Simulation summary

trigonal SnGe3 in P-3m1, In_Ge center (site 2 of 3), 1 in 24 by DFT-HSE06 (remark: doubtful) => net magnetic moment of the simulation cell (spin only) 0.941 Bohr magnetons
Sc2Ge2Te5 in P-3m1, Hf substituting for Sc, 1 in 8 by DFT-PBE (remark: doubtful) => net magnetic moment of the simulation cell (spin only) 0.325 Bohr magnetons, maximum local spin moment 0.134 Bohr magnetons
cubic Cu2O in Pn-3m, Mg_Cu center, 25% Mg by DFT-PBE (remark: doubtful) => net magnetic moment of the simulation cell (spin only) 0.149 Bohr magnetons, maximum local spin moment 0.011 Bohr magnetons
KNaSe in F-43m, Sb substituting for Se, 1 in 8 by revPBE+D3(BJ) => net magnetic moment of the simulation cell (spin only) 1 Bohr magnetons, maximum local spin moment 0.275 Bohr magnetons
tetragonal Ba2ZrPbO6 in I4/m, N_O center (4-fold site), 16.7% N by rev-vdW-DF2 => net magnetic moment of the simulation cell (spin only) 1 Bohr magnetons, maximum local spin moment 0.547 Bohr magnetons
tetragonal LiBO<sub>2</sub>, Zn incorporated on the B sublattice, x_Zn = 25% by DFT-PBEsol => net magnetic moment of the simulation cell (spin only) 1 Bohr magnetons, maximum local spin moment 0.140 Bohr magnetons
MgTiO3, Ti_Mg^{×} center in a sheet, 30-atom cell by r2SCAN+D3(BJ)-ATM => net magnetic moment of the simulation cell (spin only) 2 Bohr magnetons, maximum local spin moment 0.539 Bohr magnetons
monoclinic Sc3Ga2AlN6 in Cm, Va_Ga^{×} center (site 1 of 2), 36-atom cell by DFT-r2SCAN => net magnetic moment of the simulation cell (spin only) 3 Bohr magnetons, maximum local spin moment 0.565 Bohr magnetons
monoclinic GeSi2O6 in C2, Li_i^{×} center, 36-atom cell by PBE+D3 => net magnetic moment of the simulation cell (spin only) 1 Bohr magnetons, maximum local spin moment 0.784 Bohr magnetons
orthorhombic Si2N2O in Cmc21, F_O center, 1 in 6 by revPBE => net magnetic moment of the simulation cell (spin only) 1 Bohr magnetons, maximum local spin moment 0.228 Bohr magnetons
MnS in I-4m2, Zn substituting for Mn, 1 in 16 by DFT-r2SCAN => net magnetic moment of the simulation cell (spin only) 5 Bohr magnetons, maximum local spin moment 4.137 Bohr magnetons
β-PbO in Pbcm, Ga_Pb center, 1 in 16 by DFT (LDA) => net magnetic moment of the simulation cell (spin only) 1 Bohr magnetons, maximum local spin moment 0.570 Bohr magnetons
rhombohedral ScCl3 in R-3, Zr_Sc center, 25% Zr by PBE+D3(BJ) => net magnetic moment of the simulation cell (spin only) 1 Bohr magnetons, maximum local spin moment 0.458 Bohr magnetons
monoclinic SiGe5N8 in Pm, Va_N^{×} center (site 7 of 8), 28-atom cell by DFT-PBEsol (remark: doubtful) => net magnetic moment of the simulation cell (spin only) 0.368 Bohr magnetons, maximum local spin moment 0.049 Bohr magnetons
monoclinic Cd3TeO6 in P21/c, N_O center (site 2 of 3), 8.33% N by DFT-PBEsol => net magnetic moment of the simulation cell (spin only) 1 Bohr magnetons, maximum local spin moment 0.510 Bohr magnetons
orthorhombic Ta3VO10 in Amm2, N_O center (site 2 of 6), 10% N by DFT-PBEsol => net magnetic moment of the simulation cell (spin only) 1 Bohr magnetons, maximum local spin moment 0.463 Bohr magnetons
monoclinic TaNbO5 in Pm, N_O center (site 3 of 5), 10% N by DFT-PBE => net magnetic moment of the simulation cell (spin only) 0.941 Bohr magnetons, maximum local spin moment 0.671 Bohr magnetons
rhombohedral GaAlSb2 in R3m, Ti_Al center, 1 in 7 by DFT-r2SCAN => net magnetic moment of the simulation cell (spin only) 1 Bohr magnetons, maximum local spin moment 0.879 Bohr magnetons
nitratine (NaNO3), Cl_O center, 16.7% Cl by DFT (LDA) (remark: doubtful) => net magnetic moment of the simulation cell (spin only) 0.143 Bohr magnetons, maximum local spin moment 0.046 Bohr magnetons
monoclinic InGa3Se4 in P21/m, Va_In^{×} center, 32-atom cell by DFT-PBE (remark: doubtful) => net magnetic moment of the simulation cell (spin only) 0.373 Bohr magnetons, maximum local spin moment 0.145 Bohr magnetons
α-PtO2 in P-3m1, Cl_O center, 1 in 18 by DFT (LDA) (remark: doubtful) => net magnetic moment of the simulation cell (spin only) 0.407 Bohr magnetons, maximum local spin moment 0.069 Bohr magnetons
monoclinic WMoS2Se2 in Pm, Sb_Mo center (site 2 of 2), 1 in 4 by r2SCAN+D3(BJ) (remark: doubtful) => net magnetic moment of the simulation cell (spin only) 1 Bohr magnetons
tetragonal Sr2ZrTiO6 in I4/m, Va_O^{×} center (site 2 of 2), 40-atom cell by r2SCAN+D3(BJ) (remark: doubtful: the moment doesn't fit the electron count, so bands are partly filled on this k-mesh) => net magnetic moment of the simulation cell (spin only) 1.73 Bohr magnetons, maximum local spin moment 0.146 Bohr magnetons
trigonal BiTe in P-3m1, C_i^{×} center, 36-atom cell by DFT (LDA) (remark: doubtful: the moment doesn't fit the electron count, so bands are partly filled on this k-mesh) => net magnetic moment of the simulation cell (spin only) 1.096 Bohr magnetons, maximum local spin moment 0.464 Bohr magnetons